## GaRu3Ti2 [P4/mmm]
DFT (r2SCAN) results
states at the Fermi level per eV per atom of its element (Ti 3d): 0.40
states at the Fermi level per eV per atom of its element (Ru 4d): 0.30
states at the Fermi level per eV per atom of its element (Ga 4s): 0.020
states at the Fermi level per eV per atom of its element (Ga 4p): 0.24

## La3ThPa2N6 [C2/m]
DFT (r2SCAN) results
electrons per atom (filled shells, N 2p): 3.8
band centre from the Fermi level (filled shells, N 2p): -3.47 eV

## Ba4NaOSb3 [I4/mcm]
r2SCAN+rVV10 results
quadrupole coupling size (Ba): 49.6 MHz
highest NQR line (Ba): 28.5 MHz
field gradient Vzz (O): -0.28 ×10²¹ V/m²
field gradient's asymmetry (O): 0.00
quadrupole coupling size (O): 0.176 MHz
highest NQR line (O): 0.053 MHz

## Mn2NiTe6 [P-31m]
r2SCAN+rVV10 results
states at the Fermi level: 0.39 per eV per atom

## NbO24P6V3 [P1]
r2SCAN+U results
nearest neighbours (P–O): 1.50 Å
nearest neighbours (V–O): 1.81 Å
nearest neighbours (Nb–O): 1.93 Å

## Cl8K2Sn3 [C2/m]
r2SCAN+rVV10 shifted to the HSE06 gap results
refractive index at long wavelengths: 1.92
electronic permittivity: 3.71
refractive index at 589 nm: 2.00
birefringence at long wavelengths: 0.020
birefringence at 589 nm: 0.021
Abbe number: 17

## BiGa2Sc8 [C2/m]
DFT (r2SCAN) results
remark: metallic, and in good metals electrons carry most of the heat
bulk over shear modulus: 2.16
longitudinal sound speed: 4.73 km/s
transverse sound speed: 2.53 km/s
mean sound speed: 2.82 km/s
Debye temperature: 299 K
minimum lattice thermal conductivity: 0.69 W/(m K)

## In2IrLa6Rh [R-3]
DFT (r2SCAN) results
permittivity at 633 nm (ε1): -2.8
permittivity at 633 nm (ε2): 21

## Ba2NdSbO6 [Fm-3m]
DFT (r2SCAN) results
field gradient Vzz (Ba): 0.00 ×10²¹ V/m²
field gradient Vzz (Nd): 0.00 ×10²¹ V/m²
field gradient Vzz (Sb): 0.00 ×10²¹ V/m²
field gradient Vzz (O): 5.73 ×10²¹ V/m²
field gradient's asymmetry (O): 0.00
quadrupole coupling size (O): 3.54 MHz

## In3La2Sn [Pmm2]
DFT (r2SCAN) results
electrons per atom (filled shells, La 5d): 2.1
band centre from the Fermi level (filled shells, La 5d): -1.69 eV
electrons per atom (filled shells, La 4f): 0.1
band centre from the Fermi level (filled shells, La 4f): -1.41 eV
electrons per atom (filled shells, In 5s): 1.0
band centre from the Fermi level (filled shells, In 5s): -6.34 eV

## BaP2Pd [Cmcm]
DFT (r2SCAN) results
volume: 21.3 Å³/atom

## B4CrV [P6/mmm]
DFT (r2SCAN) results
unscreened plasma energy of free electrons: 3.52 eV
least unscreened plasma energy over polarisations: 3.10 eV
lowest plasmon: 10.05 eV
plasmonic quality −ε1/ε2 at 633 nm: 0.21
sunlight absorbed by an opaque piece: 40 %
daylight through a 10 nm film: 25 %